Computed values

V2CrNi (P4/mmm) was studied in r2SCAN meta-GGA, where its plasma frequency equals 3.80 eV, its rms Fermi velocity equals 3.69 ×10⁵ m/s, its resistivity times mean free path equals 14.0 ×10⁻¹⁶ Ω m², its lowest plasma frequency equals 3.39 eV, its highest plasma frequency equals 4.51 eV and its resistivity times mean free path along best axis equals 10.0 ×10⁻¹⁶ Ω m².